Formula; Theory; Remark; Base-10 logarithm of the forward reaction rate constant in s⁻¹ at 200 °C; Base-10 logarithm of the forward reaction rate constant in s⁻¹ at 300 °C; Base-10 logarithm of the forward reaction rate constant in s⁻¹ at 400 °C; log10 of the reverse rate coefficient in s⁻¹ per surface site at 300 °C, for unit coverages of the reacting species
COOH(a) → CO(a) + OH(a) on the molybdenum (110) surface; harmonic transition-state theory on rev-vdW-DF2; this method missed its lab check on barriers; 9.3; 10.0; 10.4; -1.4